HSE06 gives the carbon–magnesium complex (C_N–Mg_B) in zinc-blende BN (charge -1, spin 1/2, about C3v symmetry, nucleus: B with 4 N at 1.54 to 1.57 Å, 3.73 Å from the atom with the most spin, mean of 3 alike) (remark: in a test radical the isotropic part was over 25% off the all-electron value) a principal ¹¹B hyperfine value (smallest in size) of 5.02 MHz, a principal ¹¹B hyperfine value (middle in size) of 5.03 MHz, a principal ¹¹B hyperfine value (largest in size) of 9.14 MHz and a core-polarization part of the isotropic ¹¹B hyperfine coupling of -0.83 MHz.